Experimentally, TaS2 (R3m) has a = 3.34 Å (6R). According to r2SCAN+D3(BJ), 6R-TaS2 (R3m) has a lattice constant a of 3.342 Å and a lattice constant c of 35.76 Å. At the r²SCAN level, Mo at the W position (6-fold site) in a sheet of WSTe (substituted fraction x = 1/12) shows an ionization energy of 5.14 eV. At the SevenNet-l3i5 (machine-learned potential) level, a neutral interstitial H atom in BaAu$_2$O$_2$ (No. 141) (30-atom supercell, referenced to the pure elements) shows a formation energy of 0.12 eV. According to r²SCAN, a neutral Al vacancy in GaAlP2 (P3m1) (36-atom cell) has a mean outward shift of the defect site's first shell of neighbours of -0.030 Å and a largest shift of a host atom of 0.079 Å.